Computed values

Calculations on Ga1 Sb1 Se2 Te1 (R3m) with PBEsol+D3 (remark: without LO-TO splitting) yield an ω_max(Γ) of 204 cm⁻¹.